Within r2SCAN, an In atom (bonded to 5 O; 2.54 Å from the defect) at an O vacancy (charge +2; the missing O was bonded to 3 In; nearest metals In at 2.1 Å, In at 2.5 Å, In at 3.3 Å, In at 3.4 Å and In at 3.5 Å) in In2O3 with an amorphous structure (remark: such values missed their lab check, which had only other elements; a learned potential made the glass; includes a lasting rearrangement of the glass) is found to have a ¹¹⁵In NMR quadrupolar coupling parameter C_Q of 353 MHz and an asymmetry parameter of the nuclear quadrupole interaction of 0.56.

An In atom (bonded to 6 O; 3.56 Å from the defect) at an O vacancy holding two H (charge +2; as one H on metal and a hydroxyl; the missing O was bonded to 4 In; nearest metals In at 2.1 Å, In at 2.2 Å, In at 2.7 Å, In at 3.1 Å and In at 3.5 Å) in amorphous indium zinc oxide with an atomic In:Zn ratio of 2:1 was studied in r2SCAN (remark: such values missed their lab check, which had only other elements; a learned potential made the glass), where its ¹¹⁵In NMR quadrupolar coupling parameter C_Q equals -63 MHz and its asymmetry parameter of the nuclear quadrupole interaction equals 0.71.

An In atom (bonded to 6 O at 2.09 to 2.36 Å) in amorphous In-Ga-Zn-O (In:Ga:Zn = 2:1:1) (quenched sample no. 7, free of defects) was studied in HSE06 on r2SCAN geometries (remark: such values missed their lab check, which had only other elements; a learned potential made the glass), where its ¹¹⁵In NMR quadrupolar coupling parameter C_Q equals 136 MHz.

An In atom (bonded to 6 O at 2.08 to 2.29 Å) in amorphous In-Ga-Zn-O (In:Ga:Zn = 3:1:2) (quenched sample no. 4, free of defects) was studied in r2SCAN (remark: such values missed their lab check, which had only other elements; a learned potential made the glass), where its ¹¹⁵In NMR quadrupolar coupling parameter C_Q equals 191 MHz and its asymmetry parameter of the nuclear quadrupole interaction equals 0.35.

An In atom (bonded to 6 O at 2.09 to 2.31 Å) in amorphous InGaZnO4 generated with a cooling rate of 3 K/ps (quenched sample no. 2, free of defects) was studied in LAK on r2SCAN geometries (remark: such values missed their lab check, which had only other elements; a learned potential made the glass), where its ¹¹⁵In NMR quadrupolar coupling parameter C_Q equals -182 MHz.

An In atom (bonded to 5 O; 3.82 Å from the defect) at an O vacancy (charge +2; the missing O was bonded to 3 In; nearest metals In at 1.9 Å, In at 2.2 Å, In at 2.6 Å, In at 3.5 Å and In at 3.7 Å) in amorphous In-Ga-Zn-O (In:Ga:Zn = 10:1:1) was studied in HSE06 on r2SCAN geometries (remark: such values missed their lab check, which had only other elements; a learned potential made the glass; the structure isn't a minimum in HSE06; includes a lasting rearrangement of the glass), where its ¹¹⁵In NMR quadrupolar coupling parameter C_Q equals -232 MHz.

An In atom (bonded to 5 O at 2.07 to 2.36 Å) in amorphous In-Ga-Zn-O (In:Ga:Zn = 2:2:1) (quenched sample no. 2, free of defects) was studied in LAK on r2SCAN geometries (remark: such values missed their lab check, which had only other elements; a learned potential made the glass), where its ¹¹⁵In NMR quadrupolar coupling parameter C_Q equals 325 MHz.

Within LAK on r2SCAN geometries, an In atom (bonded to 5 O; 2.92 Å from the defect) at interstitial H (charge +1; as a hydroxyl; nearest metals Zn at 2.2 Å, Zn at 2.3 Å, In at 2.4 Å, Zn at 2.8 Å and In at 2.9 Å) in amorphous In-Zn oxide (In:Zn = 1:1) (remark: such values missed their lab check, which had only other elements; a learned potential made the glass) is found to have a ¹¹⁵In NMR quadrupolar coupling parameter C_Q of 98 MHz.

An In atom (bonded to 4 O at 2.05 to 2.14 Å) in amorphous In-Ga-Zn-O (In:Ga:Zn = 2:3:1) (quenched sample no. 1, free of defects) was studied in r2SCAN (remark: such values missed their lab check, which had only other elements; a learned potential made the glass; the sign means little, as η is near 1), where its ¹¹⁵In NMR quadrupolar coupling parameter C_Q equals -193 MHz and its asymmetry parameter of the nuclear quadrupole interaction equals 0.97.

An In atom (bonded to 5 O at 2.09 to 2.28 Å) in amorphous In-Ga-Zn-O (In:Ga:Zn = 3:1:1) (quenched sample no. 3, free of defects) was studied in r2SCAN (remark: such values missed their lab check, which had only other elements; a learned potential made the glass), where its ¹¹⁵In NMR quadrupolar coupling parameter C_Q equals -138 MHz and its asymmetry parameter of the nuclear quadrupole interaction equals 0.20.

An In atom (bonded to 5 O; 2.74 Å from the defect) at an O vacancy holding one H (charge +1; as H on metal; the missing O was bonded to 2 In and 2 Ga; nearest metals Ga at 1.8 Å, Ga at 2.2 Å, In at 2.3 Å, In at 2.7 Å and Ga at 3.5 Å) in amorphous indium gallium oxide with an atomic In:Ga ratio of 1:2 was studied in HSE06 on r2SCAN geometries (remark: such values missed their lab check, which had only other elements; a learned potential made the glass; includes a lasting rearrangement of the glass), where its ¹¹⁵In NMR quadrupolar coupling parameter C_Q equals 503 MHz.

Within r2SCAN, an In atom (bonded to 6 O; 3.49 Å from the defect) at an O vacancy (charge +2; the missing O was bonded to 1 Ga and 3 Zn; nearest metals Zn at 2.2 Å, Zn at 2.4 Å, Ga at 2.7 Å, Zn at 2.9 Å and In at 3.5 Å) in amorphous In-Ga-Zn-O (In:Ga:Zn = 1:2:1) (remark: such values missed their lab check, which had only other elements; a learned potential made the glass) is found to have a ¹¹⁵In NMR quadrupolar coupling parameter C_Q of -98 MHz and an asymmetry parameter of the nuclear quadrupole interaction of 0.89.